Computed values

compound & space group & observed & method & remark & energy of formation [eV per atom] \\
\hline
Ga$_4$AsBi$_3$ & R3m & - & PET-MAD-S 1.6 (machine-learned potential) & - & -0.1 \\
NbTi$_3$C$_2$N$_2$ & R$\bar{3}$m & - & PET-OMAD-S (machine-learned potential) & - & -1.4 \\
Rh4PtNi & Pm & - & MACE-MPA-0 (machine-learned potential) & - & 0.0 \\
KHgF3 & Pm-3m & - & PET-MAD-S 1.6 (machine-learned potential) & - & -2.1 \\
Ga$_2$TaO$_4$ & Imma & - & N12 & doubtful: it includes the strain energy of another functional's geometry & -1.7 \\
scandium diboride (ScB$_2$) & Cmcm & ScB2 (AlB2 type, P6/mmm): formation enthalpy = -307 kJ/mol, or -1.061 eV/atom (solution calorimetry) & RPA@r²SCAN & doubtful: it includes the strain energy of another functional's geometry & -0.4 \\
MnAu7 & I4/mmm & - & HSE06 & doubtful: it includes the strain energy of another functional's geometry & -0.1 \\
HfCdF$_6$ & R$\bar{3}$ & - & HSE06 & doubtful: it includes the strain energy of another functional's geometry & -3.4 \\
Zn$_2$Hg$_4$MgS$_7$ & Imm2 & - & SevenNet-l3i5+D3(BJ) (machine-learned potential) & - & -0.6 \\
Sn$_4$CuAgNi$_2$ & P$\bar{3}$m1 & - & AM05 & doubtful: it includes the strain energy of another functional's geometry & -0.2 \\
InAlPSb & Pmc21 & - & MS2 & doubtful: it includes the strain energy of another functional's geometry & -0.2 \\
In$_3$Cu$_2$Ag$_4$Au$_3$ & P3m1 & - & HSE06 & - & 0.0 \\